Simulation summary

[ωB97M-V/SMD//B3LYP-D4 with no outer waters] [Ti(C4H6NO4)(OH)3(H2O)]⁰(aq), distorted octahedral, singlet, ligand bound by 1 amine N and 1 carboxyl O, protonated at carboxyl O; ligand, in any protonation state: L-aspartate: partial charge on Ti from IAO population analysis = 1.46 e, intrinsic atomic orbital charge on the L-aspartate ligand = -0.40 e, aqua ligand charge (IAO) = 0.09 e, average IAO charge per hydroxide ligand = -0.39 e, charge of the most positive hydrogen atom in the intrinsic atomic orbital basis = 0.440 e
[ωB97M-V/SMD//B3LYP-D4 with no outer waters] aqueous [Ti(C4H3O6)(OH)3(H2O)]²⁻, distorted octahedral, singlet, ligand bound by 1 alcohol O and 1 carboxyl O, protonated at alcohol O; ligand, in any protonation state: L-tartrate: partial charge on Ti from IAO population analysis = 1.45 e, intrinsic atomic orbital charge on the L-tartrate ligand = -2.15 e, aqua ligand charge (IAO) = 0.05 e, average IAO charge per hydroxide ligand = -0.45 e, charge of the most positive hydrogen atom in the intrinsic atomic orbital basis = 0.415 e
[ωB97M-V/SMD//B3LYP-D4 with no outer waters] aqueous species Ti(OH)4(H2O)⁻, trigonal bipyramidal, doublet: partial charge on Ti from IAO population analysis = 1.32 e, average IAO charge per hydroxide ligand = -0.61 e, aqua ligand charge (IAO) = 0.12 e, charge of the most positive hydrogen atom in the intrinsic atomic orbital basis = 0.427 e, unpaired spin population on the Ti atom = 0.97
[ωB97M-V/SMD//B3LYP-D4 with no outer waters] [TiO(C2H4NO2)(OH)3(H2O)]2− in water, distorted octahedral, singlet, ligand bound by 1 amine N; ligand, in any protonation state: glycinate: partial charge on Ti from IAO population analysis = 1.35 e, intrinsic atomic orbital charge on the glycinate ligand = -0.74 e, average IAO charge per hydroxide ligand = -0.58 e, partial charge of the oxo oxygen in the intrinsic atomic orbital basis = -0.84 e, aqua ligand charge (IAO) = -0.02 e, charge of the most positive hydrogen atom in the intrinsic atomic orbital basis = 0.404 e
[ωB97M-V/SMD//B3LYP-D4 with no outer waters] aqueous species TiCl5(H2O)⁻, singlet with an octahedral ligand arrangement: partial charge on Ti from IAO population analysis = 1.04 e, mean IAO partial charge on the Cl ligands = -0.44 e, aqua ligand charge (IAO) = 0.17 e, charge of the most positive hydrogen atom in the intrinsic atomic orbital basis = 0.434 e
[ωB97M-V/SMD//B3LYP-D4 with no outer waters] dication [TiF(H2O)5]²⁺ in water, octahedral coordination, spin doublet: partial charge on Ti from IAO population analysis = 1.49 e, IAO-derived charge of ligand F = -0.51 e, average net charge per water ligand from IAO population analysis = 0.21 e, charge of the most positive hydrogen atom in the intrinsic atomic orbital basis = 0.448 e, unpaired spin population on the Ti atom = 1.00
[ωB97M-V/SMD//B3LYP-D4 with no outer waters] [Ti(C8H5O4)(OH)3(H2O)2]⁰(aq), distorted octahedral, singlet, ligand bound by 1 carboxyl O, protonated at carboxyl O; ligand, in any protonation state: phthalate: partial charge on Ti from IAO population analysis = 1.49 e, intrinsic atomic orbital charge on the phthalate ligand = -0.59 e, average net charge per water ligand from IAO population analysis = 0.13 e, average IAO charge per hydroxide ligand = -0.38 e, charge of the most positive hydrogen atom in the intrinsic atomic orbital basis = 0.432 e
[ωB97M-V/SMD//B3LYP-D4 with no outer waters] aqueous [TiF(OH)4]⁻, trigonal bipyramidal, singlet: partial charge on Ti from IAO population analysis = 1.55 e, IAO-derived charge of ligand F = -0.62 e, average IAO charge per hydroxide ligand = -0.48 e, charge of the most positive hydrogen atom in the intrinsic atomic orbital basis = 0.397 e